Relaxed structures from a DFT study of interstitial F at the coincidence interface of Si-terminated NiSi2(111) with Si-terminated 3C-SiC(111)

They can include metastable forms and reference structures, such as a clean host or a free molecule. Learned potentials proposed many of the starting structures, and made any amorphous part.

A periodic cell (C52FNi36Si124), relaxed in r2SCAN with the first 53 atoms held:
213
Lattice="11.424 0 0 -5.712 9.8935 0 0 0 22.908" pbc="T T T"
Ni 3.898 2.085 0.01
Ni 7.672 2.325 0.01
Ni 5.577 5.473 0.01
Ni 0.246 2.235 0.47
Ni -3.891 8.561 0.47
Ni 3.656 8.981 0.47
Ni -1.801 5.4 0.63
Ni 1.938 5.625 0.63
Ni -0.126 8.751 0.63
Si 2.005 0.93 0.915
Si 9.618 1.262 0.915
Si 5.524 7.69 0.915
Si 5.745 1.11 0.989
Si 3.809 4.361 0.989
Si 7.593 4.412 0.989
Si 0.129 4.414 1.189
Si -1.945 7.572 1.189
Si 1.827 7.79 1.189
Si -5.708 9.89 19.834
Si 3.042 0.821 20.099
Si 6.178 1.5 20.095
Si 9.194 2.215 20.099
Si 0.776 2.957 20.073
Si 3.931 3.791 20.095
Si 7.038 4.592 20.095
Si -1.379 5.365 20.126
Si 1.758 6.009 20.126
Si 4.911 6.846 20.099
Si -3.531 7.741 20.073
Si -0.368 8.403 20.126
Si 2.766 9.079 20.073
C 9.785 0.465 20.57
C 1.231 1.185 20.57
C 6.131 8.233 20.57
C 4.431 2.074 20.747
C 7.415 2.792 20.747
C -1.005 3.548 20.674
C 2.133 4.172 20.678
C 5.301 5.017 20.747
C -3.157 5.958 20.678
C 0.004 6.592 20.711
C 3.144 7.24 20.674
C -2.128 8.987 20.674
C 1.035 9.646 20.678
Si -5.708 9.89 22.236
Si 5.716 3.294 22.285
Si -1.512 3.404 22.504
Si 1.989 3.573 22.499
Si -3.604 6.383 22.499
Si 3.522 6.873 22.504
Si -1.999 9.499 22.504
Si 1.626 9.821 22.499
Si 0.004 6.592 22.613
Si 3.829 2.171 2.42
Si 7.631 2.222 2.421
Si 5.685 5.489 2.419
Si 0.046 2.201 2.691
Si -3.821 8.749 2.691
Si 3.783 8.824 2.691
Si -1.865 5.471 2.816
Si 1.906 5.533 2.816
Si -0.033 8.768 2.816
Ni 5.735 1.141 3.324
Ni 3.841 4.348 3.324
Ni 7.565 4.385 3.323
Ni 1.999 1.097 3.384
Ni 9.473 1.173 3.384
Ni 5.669 7.608 3.384
Ni 0.036 4.384 3.563
Ni -1.925 7.662 3.562
Ni 1.895 7.721 3.563
Si 5.713 9.887 4.039
Si 5.714 3.29 4.095
Si 7.6 0.034 4.197
Si -1.916 3.327 4.187
Si 1.951 3.287 4.197
Si 3.786 6.56 4.188
Si 7.59 6.552 4.196
Si -1.865 9.88 4.188
Si 0.002 6.589 4.322
Si 1.946 1.12 5.718
Si 5.703 1.111 5.664
Si 9.485 1.117 5.718
Si 3.832 4.398 5.664
Si 7.615 4.376 5.664
Si 5.719 7.648 5.718
Si 0.022 4.41 5.847
Si -1.893 7.669 5.846
Si 1.886 7.698 5.846
Ni -5.707 9.89 6.326
Ni 5.718 3.295 6.386
Ni -1.895 3.327 6.514
Ni 1.952 3.366 6.545
Ni -3.762 6.52 6.545
Ni 3.783 6.58 6.515
Ni -1.874 9.87 6.514
Ni 1.825 9.892 6.544
Ni 0.005 6.592 6.675
Si 0.035 2.178 7.197
Si 3.849 2.192 7.171
Si 7.605 2.226 7.171
Si 5.696 5.462 7.171
Si -3.835 8.771 7.197
Si 3.81 8.826 7.198
Si -1.868 5.469 7.475
Si 1.913 5.531 7.475
Si -0.032 8.775 7.475
Si 5.718 3.295 8.746
Si -5.707 9.889 8.738
Si 7.512 0.044 8.901
Si -1.824 3.297 8.872
Si 2.005 3.365 8.902
Si 7.635 6.474 8.903
Si 3.773 6.654 8.873
Si -1.933 9.824 8.871
Si 0.006 6.592 9.05
Ni 0.141 2.173 9.436
Ni 3.88 2.166 9.378
Ni 7.614 2.268 9.379
Ni 5.658 5.451 9.379
Ni -3.89 8.683 9.437
Ni 3.763 8.919 9.438
Ni -1.779 5.373 9.9
Ni 1.954 5.654 9.898
Ni -0.158 8.749 9.899
Si 2.115 1.024 10.251
Si 5.756 1.197 10.286
Si 9.484 1.308 10.252
Si 3.881 4.309 10.286
Si 7.515 4.377 10.286
Si 5.551 7.552 10.252
Si 0.213 4.224 10.456
Si -2.149 7.597 10.457
Si 1.949 7.954 10.457
F 0.01 0.001 11.318
Si -1.358 5.305 12.431
Si 1.802 6.056 12.43
Si -0.428 8.417 12.431
Si 2.977 0.826 12.562
Si 6.113 1.491 12.595
Si 9.225 2.157 12.562
Si 0.798 3.137 12.6
Si 3.958 3.854 12.596
Si 7.081 4.539 12.596
Si 4.949 6.902 12.561
Si -3.384 7.635 12.6
Si 2.602 9.007 12.599
Si -5.707 9.891 12.9
C 0.005 6.593 13.035
C 4.354 2.058 13.168
C 7.469 2.733 13.168
C -0.969 3.531 13.176
C 2.192 4.324 13.192
C 5.328 5.093 13.168
C -3.053 5.834 13.192
C 3.145 7.28 13.176
C -2.159 8.967 13.177
C 0.877 9.62 13.192
C 9.632 0.411 13.257
C 1.263 1.346 13.258
C 6.257 8.128 13.257
Si 0.005 6.593 14.994
Si 9.63 0.467 15.127
Si 1.311 1.32 15.128
Si 4.38 2.041 15.082
Si 7.471 2.764 15.082
Si -0.922 3.549 15.063
Si 2.19 4.326 15.083
Si 5.3 5.08 15.082
Si -3.051 5.834 15.083
Si 3.104 7.312 15.063
Si 6.21 8.098 15.127
Si -2.168 8.917 15.064
Si 0.875 9.618 15.083
C 4.845 0.268 15.699
C 7.892 0.988 15.712
C -0.48 1.783 15.668
C 2.632 2.564 15.712
C 5.717 3.295 15.684
C 8.774 4.053 15.699
C 0.415 4.823 15.659
C 3.531 5.563 15.699
C 6.626 6.332 15.712
C -1.733 7.122 15.659
C 1.332 7.833 15.659
C 4.412 8.577 15.668
C -3.918 9.417 15.669
Si -0.477 1.779 17.54
Si 4.413 8.583 17.54
Si -3.924 9.416 17.541
Si 4.84 0.262 17.595
Si 7.904 0.983 17.598
Si 2.621 2.556 17.598
Si 5.716 3.295 17.592
Si 8.781 4.052 17.595
Si 0.413 4.821 17.576
Si 3.528 5.57 17.595
Si 6.624 6.345 17.598
Si -1.734 7.124 17.576
Si 1.334 7.832 17.576
C -5.708 9.89 18.009
C 3.087 0.799 18.193
C 6.151 1.516 18.207
C 9.192 2.265 18.193
C 0.826 3.038 18.171
C 3.959 3.808 18.207
C 7.039 4.56 18.207
C -1.34 5.344 18.209
C 1.757 6.053 18.209
C 4.87 6.82 18.193
C -3.485 7.658 18.171
C -0.406 8.38 18.209
C 2.671 9.082 18.171

A periodic cell (C52FNi36Si124), relaxed in r2SCAN with the first 53 atoms held:
213
Lattice="11.424 0 0 -5.712 9.8935 0 0 0 22.908" pbc="T T T"
Ni 3.898 2.085 0.01
Ni 7.672 2.325 0.01
Ni 5.577 5.473 0.01
Ni 0.246 2.235 0.47
Ni -3.891 8.561 0.47
Ni 3.656 8.981 0.47
Ni -1.801 5.4 0.63
Ni 1.938 5.625 0.63
Ni -0.126 8.751 0.63
Si 2.005 0.93 0.915
Si 9.618 1.262 0.915
Si 5.524 7.69 0.915
Si 5.745 1.11 0.989
Si 3.809 4.361 0.989
Si 7.593 4.412 0.989
Si 0.129 4.414 1.189
Si -1.945 7.572 1.189
Si 1.827 7.79 1.189
Si -5.708 9.89 19.834
Si 3.042 0.821 20.099
Si 6.178 1.5 20.095
Si 9.194 2.215 20.099
Si 0.776 2.957 20.073
Si 3.931 3.791 20.095
Si 7.038 4.592 20.095
Si -1.379 5.365 20.126
Si 1.758 6.009 20.126
Si 4.911 6.846 20.099
Si -3.531 7.741 20.073
Si -0.368 8.403 20.126
Si 2.766 9.079 20.073
C 9.785 0.465 20.57
C 1.231 1.185 20.57
C 6.131 8.233 20.57
C 4.431 2.074 20.747
C 7.415 2.792 20.747
C -1.005 3.548 20.674
C 2.133 4.172 20.678
C 5.301 5.017 20.747
C -3.157 5.958 20.678
C 0.004 6.592 20.711
C 3.144 7.24 20.674
C -2.128 8.987 20.674
C 1.035 9.646 20.678
Si -5.708 9.89 22.236
Si 5.716 3.294 22.285
Si -1.512 3.404 22.504
Si 1.989 3.573 22.499
Si -3.604 6.383 22.499
Si 3.522 6.873 22.504
Si -1.999 9.499 22.504
Si 1.626 9.821 22.499
Si 0.004 6.592 22.613
Si 3.787 2.197 2.43
Si 7.58 2.244 2.416
Si 5.633 5.52 2.411
Si -0.015 2.233 2.691
Si -3.897 8.788 2.681
Si 3.703 8.866 2.682
Si -1.938 5.501 2.811
Si 1.846 5.569 2.82
Si -0.099 8.801 2.815
Ni 5.686 1.169 3.339
Ni 3.787 4.395 3.328
Ni 7.491 4.414 3.313
Ni 5.566 7.66 3.332
Ni 1.934 1.129 3.376
Ni 9.41 1.195 3.358
Ni -0.035 4.421 3.549
Ni -2.009 7.697 3.537
Ni 1.831 7.763 3.561
Si 11.35 0.033 4.045
Si 5.639 3.319 4.103
Si 9.434 3.346 4.145
Si 7.472 6.609 4.114
Si 3.773 0.022 4.183
Si 7.543 0.067 4.22
Si 1.885 3.323 4.179
Si 3.712 6.612 4.208
Si -0.07 6.633 4.292
Si 7.489 4.436 5.64
Si 1.824 1.166 5.731
Si 5.604 1.155 5.682
Si 9.38 1.157 5.723
Si 3.725 4.468 5.67
Si 5.545 7.751 5.69
Si -0.08 4.436 5.832
Si -2.05 7.731 5.809
Si 1.789 7.776 5.852
Ni 11.304 0.072 6.305
Ni 5.603 3.344 6.403
Ni 9.406 3.372 6.432
Ni 7.442 6.627 6.398
Ni 3.73 0.011 6.506
Ni 1.857 3.416 6.495
Ni 7.439 0.047 6.571
Ni -0.109 6.651 6.611
Ni 3.641 6.665 6.557
Si 5.557 5.528 7.145
Si -0.089 2.22 7.245
Si 3.716 2.234 7.166
Si 7.505 2.279 7.161
Si -2.086 5.563 7.176
Si -4.018 8.851 7.226
Si 1.772 5.569 7.449
Si -0.128 8.825 7.432
Si 3.753 8.936 7.36
Si 1.831 3.405 8.849
Si 5.54 3.356 8.758
Si 9.348 3.43 8.772
Si 7.311 6.637 8.751
Si -2.062 9.833 8.823
Si 7.398 0.099 8.927
Si -0.199 6.677 8.946
Si 3.566 6.776 8.911
Ni 3.721 2.187 9.377
Ni 7.449 2.333 9.366
Ni 5.417 5.519 9.356
Ni -2.217 5.624 9.39
Ni -0.149 2.44 9.455
Ni -4.075 8.77 9.49
Ni 3.616 9.029 9.697
Ni 1.741 5.683 9.887
Ni -0.275 8.789 9.886
Si 7.332 4.495 10.211
Si -0.092 0.166 10.313
Si 5.626 1.24 10.287
Si 9.324 1.504 10.309
Si 3.684 4.344 10.29
Si -0.376 4.662 10.299
Si 5.419 7.586 10.297
Si 2.15 0.959 10.352
Si -2.297 7.662 10.361
Si 1.765 7.931 10.454
F 1.209 2.91 11.343
Si -0.392 8.397 12.425
Si -1.196 5.23 12.528
Si 1.804 6.043 12.453
Si 3.021 0.775 12.625
Si 6.131 1.489 12.583
Si 9.253 2.158 12.606
Si 3.96 3.846 12.605
Si 7.111 4.531 12.562
Si 4.962 6.883 12.569
Si -3.346 7.6 12.574
Si 2.643 9.008 12.556
Si -5.68 9.888 12.662
Si 0.93 3.007 12.921
C -2.969 5.787 13.148
C 0.05 6.591 13.095
C 9.668 0.398 13.226
C 4.375 2.047 13.183
C 7.494 2.738 13.167
C -0.86 3.468 13.237
C 5.35 5.078 13.159
C 3.161 7.273 13.16
C 6.293 8.112 13.196
C -2.119 8.918 13.183
C 0.909 9.616 13.169
C 2.218 4.323 13.282
C 1.319 1.244 13.356
Si 0.038 6.588 15.029
Si 9.674 0.447 15.1
Si 4.4 2.029 15.094
Si 7.49 2.754 15.079
Si -0.885 3.521 15.12
Si 2.229 4.331 15.149
Si 5.326 5.068 15.075
Si -3.011 5.813 15.063
Si 3.126 7.308 15.055
Si 6.235 8.096 15.084
Si -2.136 8.883 15.074
Si 0.906 9.611 15.069
Si 1.337 1.238 15.189
C 4.87 0.252 15.694
C 7.924 0.978 15.696
C -0.451 1.751 15.696
C 2.651 2.541 15.734
C 5.737 3.285 15.687
C 8.8 4.037 15.7
C 0.443 4.815 15.696
C 3.566 5.566 15.716
C 6.657 6.322 15.683
C -1.707 7.099 15.671
C 1.361 7.831 15.667
C 4.442 8.565 15.652
C -3.884 9.366 15.697
Si 4.432 8.575 17.53
Si 4.856 0.252 17.593
Si 7.922 0.975 17.588
Si -0.463 1.762 17.556
Si 2.636 2.542 17.612
Si 5.73 3.288 17.593
Si 8.794 4.043 17.599
Si 0.429 4.815 17.599
Si 3.551 5.57 17.605
Si 6.643 6.338 17.584
Si -1.72 7.111 17.584
Si 1.353 7.83 17.581
Si -3.906 9.387 17.556
C -5.692 9.875 18.014
C 3.1 0.784 18.197
C 6.165 1.509 18.203
C 9.203 2.257 18.195
C 0.838 3.028 18.179
C 3.972 3.802 18.211
C 7.051 4.555 18.203
C -1.328 5.335 18.216
C 1.774 6.051 18.215
C 4.889 6.816 18.191
C -3.471 7.64 18.18
C -0.393 8.373 18.209
C 2.689 9.078 18.169

A periodic cell (C52FNi36Si124), relaxed in r2SCAN with the first 53 atoms held:
213
Lattice="11.424 0 0 -5.712 9.8935 0 0 0 22.908" pbc="T T T"
Ni 3.898 2.085 0.01
Ni 7.672 2.325 0.01
Ni 5.577 5.473 0.01
Ni 0.246 2.235 0.47
Ni -3.891 8.561 0.47
Ni 3.656 8.981 0.47
Ni -1.801 5.4 0.63
Ni 1.938 5.625 0.63
Ni -0.126 8.751 0.63
Si 2.005 0.93 0.915
Si 9.618 1.262 0.915
Si 5.524 7.69 0.915
Si 5.745 1.11 0.989
Si 3.809 4.361 0.989
Si 7.593 4.412 0.989
Si 0.129 4.414 1.189
Si -1.945 7.572 1.189
Si 1.827 7.79 1.189
Si -5.708 9.89 19.834
Si 3.042 0.821 20.099
Si 6.178 1.5 20.095
Si 9.194 2.215 20.099
Si 0.776 2.957 20.073
Si 3.931 3.791 20.095
Si 7.038 4.592 20.095
Si -1.379 5.365 20.126
Si 1.758 6.009 20.126
Si 4.911 6.846 20.099
Si -3.531 7.741 20.073
Si -0.368 8.403 20.126
Si 2.766 9.079 20.073
C 9.785 0.465 20.57
C 1.231 1.185 20.57
C 6.131 8.233 20.57
C 4.431 2.074 20.747
C 7.415 2.792 20.747
C -1.005 3.548 20.674
C 2.133 4.172 20.678
C 5.301 5.017 20.747
C -3.157 5.958 20.678
C 0.004 6.592 20.711
C 3.144 7.24 20.674
C -2.128 8.987 20.674
C 1.035 9.646 20.678
Si -5.708 9.89 22.236
Si 5.716 3.294 22.285
Si -1.512 3.404 22.504
Si 1.989 3.573 22.499
Si -3.604 6.383 22.499
Si 3.522 6.873 22.504
Si -1.999 9.499 22.504
Si 1.626 9.821 22.499
Si 0.004 6.592 22.613
Si 3.786 2.138 2.436
Si 7.584 2.196 2.418
Si 5.647 5.46 2.41
Si -0.011 2.153 2.684
Si -3.883 8.699 2.678
Si 3.724 8.786 2.68
Si -1.92 5.434 2.808
Si 1.865 5.505 2.816
Si -0.085 8.736 2.818
Ni 5.684 1.101 3.347
Ni 9.413 1.118 3.345
Ni 3.8 4.327 3.338
Ni 7.508 4.357 3.317
Ni 5.598 7.576 3.328
Ni 1.932 1.018 3.359
Ni -0.012 4.34 3.528
Ni -1.995 7.629 3.535
Ni 1.852 7.695 3.557
Si 1.9 3.21 4.116
Si 5.665 3.251 4.106
Si 9.452 3.265 4.126
Si 7.502 6.535 4.147
Si 5.63 9.831 4.053
Si 3.734 6.547 4.203
Si -1.932 9.832 4.2
Si 1.837 9.885 4.227
Si -0.053 6.557 4.257
Si 7.527 4.319 5.65
Si 1.825 0.977 5.704
Si 5.621 1.038 5.692
Si 9.385 1.018 5.713
Si 3.744 4.35 5.673
Si 5.593 7.604 5.687
Si -0.052 4.304 5.797
Si -2.009 7.61 5.814
Si 1.826 7.679 5.848
Ni 5.564 9.79 6.32
Ni 1.872 3.2 6.396
Ni 5.639 3.236 6.406
Ni 9.442 3.23 6.409
Ni 7.519 6.494 6.444
Ni -0.068 6.536 6.543
Ni 3.683 6.556 6.541
Ni -1.97 9.762 6.54
Ni 1.732 9.832 6.596
Si 3.768 2.093 7.125
Si 5.596 5.417 7.141
Si -0.071 2.047 7.193
Si 7.547 2.168 7.179
Si -1.994 5.412 7.199
Si 1.81 5.374 7.254
Si -4.016 8.731 7.263
Si -0.11 8.666 7.477
Si 3.712 8.802 7.469
Si 1.932 3.092 8.684
Si 5.611 3.24 8.756
Si 9.497 3.246 8.752
Si 7.358 6.525 8.787
Si -0.132 6.459 8.888
Si 3.569 6.615 8.902
Si -2.065 9.669 8.883
Si 1.681 9.86 8.961
Ni 3.82 2.018 9.344
Ni 5.453 5.413 9.34
Ni -0.007 2.05 9.448
Ni 7.526 2.231 9.383
Ni -2.166 5.469 9.379
Ni 1.798 5.302 9.515
Ni -4.1 8.677 9.534
Ni -0.241 8.602 9.923
Ni 3.43 8.842 9.957
Si 3.736 4.174 10.238
Si 7.346 4.398 10.209
Si 2.064 0.972 10.292
Si 5.675 1.093 10.28
Si 5.376 7.435 10.332
Si -2.306 7.555 10.349
Si 9.34 1.368 10.361
Si 5.551 9.836 10.355
Si 0.52 3.844 10.515
Si 1.68 7.426 10.482
F -1.146 4.989 11.198
Si -0.392 8.41 12.411
Si 2.741 9.086 12.507
Si 3.004 0.834 12.566
Si 6.136 1.494 12.565
Si 9.255 2.195 12.63
Si 3.964 3.881 12.584
Si 7.099 4.548 12.572
Si 1.796 6.2 12.581
Si 4.961 6.899 12.609
Si -3.368 7.635 12.562
Si 0.03 0.021 12.671
Si 0.88 3.142 12.71
Si -1.285 5.311 12.833
C -2.132 8.961 13.144
C 0.947 9.616 13.129
C 1.298 1.35 13.248
C 4.373 2.075 13.155
C 7.486 2.754 13.172
C 2.224 4.405 13.226
C 5.345 5.097 13.172
C -3.029 5.836 13.223
C 0.006 6.622 13.186
C 3.185 7.357 13.217
C 6.286 8.144 13.219
C 9.698 0.461 13.272
C -0.898 3.536 13.293
Si -2.146 8.922 15.048
Si 0.921 9.628 15.048
Si 9.682 0.482 15.125
Si 1.326 1.311 15.119
Si 4.398 2.054 15.07
Si 7.484 2.775 15.087
Si 2.22 4.362 15.114
Si 5.314 5.088 15.085
Si -3.053 5.849 15.123
Si 0.026 6.627 15.095
Si 3.136 7.355 15.09
Si 6.229 8.132 15.095
Si -0.881 3.54 15.156
C 4.875 0.275 15.669
C 7.923 1 15.699
C -0.444 1.782 15.704
C 2.647 2.576 15.702
C 5.73 3.305 15.687
C 8.789 4.061 15.72
C 0.443 4.841 15.711
C 3.557 5.593 15.715
C 6.632 6.353 15.71
C -1.728 7.138 15.692
C 1.361 7.862 15.689
C 4.446 8.602 15.68
C -3.892 9.424 15.662
Si 4.434 8.595 17.546
Si -3.908 9.421 17.536
Si 4.857 0.268 17.579
Si 7.919 0.99 17.59
Si -0.456 1.778 17.562
Si 2.633 2.561 17.594
Si 5.725 3.3 17.593
Si 8.787 4.057 17.611
Si 0.43 4.83 17.608
Si 3.544 5.583 17.605
Si 6.629 6.358 17.6
Si -1.731 7.136 17.597
Si 1.351 7.852 17.594
C 0.024 -0.001 18.018
C 3.102 0.803 18.185
C 6.163 1.521 18.202
C 9.204 2.269 18.196
C 0.841 3.042 18.181
C 3.967 3.814 18.207
C 7.044 4.568 18.208
C -1.332 5.351 18.218
C 1.771 6.066 18.22
C 4.88 6.83 18.199
C -3.481 7.665 18.177
C -0.396 8.39 18.212
C 2.688 9.094 18.175

A periodic cell (C52FNi36Si124), relaxed in r2SCAN with the first 53 atoms held:
213
Lattice="11.424 0 0 -5.712 9.8935 0 0 0 22.908" pbc="T T T"
Ni 3.898 2.085 0.01
Ni 7.672 2.325 0.01
Ni 5.577 5.473 0.01
Ni 0.246 2.235 0.47
Ni -3.891 8.561 0.47
Ni 3.656 8.981 0.47
Ni -1.801 5.4 0.63
Ni 1.938 5.625 0.63
Ni -0.126 8.751 0.63
Si 2.005 0.93 0.915
Si 9.618 1.262 0.915
Si 5.524 7.69 0.915
Si 5.745 1.11 0.989
Si 3.809 4.361 0.989
Si 7.593 4.412 0.989
Si 0.129 4.414 1.189
Si -1.945 7.572 1.189
Si 1.827 7.79 1.189
Si -5.708 9.89 19.834
Si 3.042 0.821 20.099
Si 6.178 1.5 20.095
Si 9.194 2.215 20.099
Si 0.776 2.957 20.073
Si 3.931 3.791 20.095
Si 7.038 4.592 20.095
Si -1.379 5.365 20.126
Si 1.758 6.009 20.126
Si 4.911 6.846 20.099
Si -3.531 7.741 20.073
Si -0.368 8.403 20.126
Si 2.766 9.079 20.073
C 9.785 0.465 20.57
C 1.231 1.185 20.57
C 6.131 8.233 20.57
C 4.431 2.074 20.747
C 7.415 2.792 20.747
C -1.005 3.548 20.674
C 2.133 4.172 20.678
C 5.301 5.017 20.747
C -3.157 5.958 20.678
C 0.004 6.592 20.711
C 3.144 7.24 20.674
C -2.128 8.987 20.674
C 1.035 9.646 20.678
Si -5.708 9.89 22.236
Si 5.716 3.294 22.285
Si -1.512 3.404 22.504
Si 1.989 3.573 22.499
Si -3.604 6.383 22.499
Si 3.522 6.873 22.504
Si -1.999 9.499 22.504
Si 1.626 9.821 22.499
Si 0.004 6.592 22.613
Si 3.854 2.186 2.411
Si 7.643 2.233 2.428
Si 5.704 5.488 2.413
Si 0.081 2.227 2.681
Si -3.789 8.758 2.687
Si 3.805 8.842 2.683
Si -1.844 5.48 2.82
Si 1.939 5.543 2.817
Si -0.014 8.785 2.821
Ni 2.027 1.117 3.334
Ni 5.74 1.149 3.348
Ni 9.524 1.205 3.338
Ni 3.865 4.359 3.338
Ni 7.59 4.402 3.341
Ni 5.69 7.613 3.338
Ni 0.069 4.386 3.557
Ni -1.902 7.672 3.567
Ni 1.931 7.738 3.552
Si 0.047 0.001 4.005
Si 7.65 0.068 4.135
Si 5.739 3.308 4.108
Si -1.884 3.35 4.195
Si 1.981 3.286 4.211
Si 3.826 6.579 4.195
Si 7.605 6.582 4.222
Si -1.878 9.887 4.215
Si 0.043 6.591 4.3
Si 1.958 1.138 5.695
Si 5.703 1.123 5.688
Si 9.502 1.209 5.683
Si 3.87 4.423 5.679
Si 7.644 4.421 5.689
Si 5.748 7.692 5.69
Si 0.083 4.413 5.845
Si -1.845 7.664 5.835
Si 1.957 7.741 5.831
Ni 11.356 0.093 6.203
Ni 7.611 0.068 6.431
Ni 5.75 3.318 6.404
Ni -1.85 3.405 6.532
Ni 2.001 3.395 6.546
Ni 3.819 6.605 6.522
Ni -3.735 6.574 6.59
Ni 0.073 6.599 6.632
Ni -1.905 9.851 6.564
Si 7.662 2.26 7.14
Si 3.878 2.198 7.171
Si 5.734 5.499 7.183
Si 3.845 8.884 7.215
Si 0.066 2.198 7.251
Si 0.085 8.838 7.258
Si -1.795 5.512 7.488
Si 1.98 5.539 7.452
Si -3.425 8.519 7.702
F -4.815 9.364 7.931
Si 7.773 0.114 8.79
Si 5.801 3.285 8.754
Si -1.646 3.316 8.887
Si 2.092 3.356 8.899
Si 3.884 6.689 8.869
Si -3.671 6.431 9.028
Si 0.156 6.633 8.977
Si -1.772 9.795 8.981
Ni 7.762 2.323 9.343
Ni 3.963 2.143 9.38
Ni 5.732 5.439 9.391
Ni 0.209 8.88 9.496
Ni 3.953 8.934 9.523
Ni 0.276 2.129 9.576
Ni -1.626 5.418 9.925
Ni 2.044 5.665 9.885
Si 5.928 1.22 10.239
Ni -3.574 8.39 10.178
Si 9.559 1.349 10.301
Si 3.947 4.297 10.289
Si 7.629 4.366 10.303
Si 2.305 0.973 10.381
Si 5.65 7.452 10.401
Si 2.087 7.971 10.394
Si -5.559 9.845 10.415
Si 0.32 4.24 10.451
Si -1.478 7.685 10.532
Si -1.356 5.32 12.439
Si 1.798 6.041 12.455
Si -3.512 7.711 12.527
Si 2.996 0.817 12.636
Si 6.108 1.469 12.581
Si 9.218 2.159 12.577
Si 0.803 3.122 12.597
Si 3.964 3.839 12.601
Si 7.082 4.545 12.588
Si 4.926 6.888 12.624
Si -0.518 8.317 12.599
Si 2.585 8.994 12.586
Si 5.695 9.888 12.707
C -3.07 5.884 13.14
C 0.019 6.539 13.127
C 9.608 0.404 13.222
C 1.25 1.339 13.241
C 4.369 2.048 13.183
C 7.461 2.726 13.162
C -0.97 3.532 13.166
C 2.197 4.309 13.195
C 5.325 5.08 13.182
C 3.119 7.274 13.187
C -2.22 8.945 13.237
C 0.837 9.576 13.17
C 6.193 8.145 13.29
Si 0.008 6.562 15.043
Si 9.629 0.454 15.099
Si 1.286 1.303 15.11
Si 4.381 2.033 15.092
Si 7.463 2.759 15.075
Si -0.928 3.546 15.058
Si 2.188 4.311 15.089
Si 5.297 5.073 15.091
Si -3.065 5.855 15.056
Si 3.087 7.308 15.077
Si 6.177 8.119 15.133
Si -2.2 8.903 15.099
Si 0.86 9.603 15.082
C 4.834 0.257 15.705
C 7.884 0.979 15.695
C -0.495 1.777 15.659
C 2.623 2.549 15.707
C 5.714 3.289 15.692
C 8.762 4.061 15.678
C 0.415 4.8 15.682
C 3.525 5.556 15.702
C 6.615 6.34 15.707
C -1.741 7.111 15.675
C 1.322 7.825 15.677
C 4.388 8.578 15.678
C -3.942 9.416 15.688
Si -0.486 1.775 17.533
Si 4.4 8.583 17.544
Si -3.937 9.416 17.549
Si 4.835 0.258 17.599
Si 7.899 0.979 17.589
Si 2.615 2.548 17.595
Si 5.714 3.292 17.595
Si 8.773 4.054 17.584
Si 0.411 4.808 17.588
Si 3.524 5.566 17.597
Si 6.619 6.346 17.593
Si -1.743 7.117 17.585
Si 1.328 7.83 17.587
C 5.704 9.89 18.014
C 3.081 0.795 18.197
C 6.148 1.513 18.207
C 9.186 2.265 18.186
C 0.822 3.028 18.175
C 3.954 3.803 18.207
C 7.035 4.561 18.206
C -1.343 5.337 18.212
C 1.754 6.049 18.213
C 4.864 6.819 18.193
C -3.492 7.656 18.175
C -0.412 8.376 18.214
C 2.664 9.082 18.177
